DFT results

Task: estimate the rev-vdW-DF2 result for the band of the bend of OH bonded to Hf and Si (one mode per cell) at the reacting site before the step O-HfCl3* + H2Se → O-HfCl2(SeH)* + HCl (earlier: HfCl4 binds at O-H and loses Cl as HCl) on α-cristobalite SiO₂(101) with a single-silanol density of 4.9 nm⁻² (slab model with a cell area of 1.6 nm²) (remark: not checked against measurements).
Answer: IR band intensity per simulation cell (electric field along the surface normal) 83 km/mol

Q: What does DFT (PBEsol) give for the band of the Si-Cl stretch of Cl bonded to Si (one mode per cell) at the reacting site after the step SnCl4(g) → SnCl3* + Cl* (at two bonded surface atoms (bare Si and bare Si)) on otherwise H-terminated Si(110) (slab model with a cell area of 1.3 nm²) (remark: not checked against measurements; the product may have lower forms)?
A: The IR band intensity per simulation cell (electric field along the surface normal) is 5.2 km/mol.

Q: What does r²SCAN+rVV10 give for the band of the N-H stretch of hydrogen-bonded NH bonded to two Si (one mode per cell) at the reacting site after the step N-H* + HfBr4 → N-HfBr3* + HBr on β-Si₃N₄(0001) with 6.0 NH₂/nm² and 6.0 NH/nm² (slab model with a cell area of 1.5 nm²) (remark: not checked against measurements; the product may have lower forms)?
A: The IR band intensity per simulation cell (electric field along the surface normal) is 43 km/mol.

Task: estimate the rev-vdW-DF2 result for the band of the bend of OH bonded to two Hf (the 5th highest in wavenumber of 6 such; one mode per cell) at the reacting site after the step O-H* + TaCl5 → O-TaCl4* + HCl on hydroxylated m-HfO₂(1̄11) (2.3 terminal OH and 2.3 μ-OH per nm²) (slab model with a cell area of 1.3 nm²) (remark: not checked against measurements; the product may have lower forms; less sure, as it couples to atoms that were held).
Answer: IR band intensity per simulation cell (electric field along the surface normal) 49 km/mol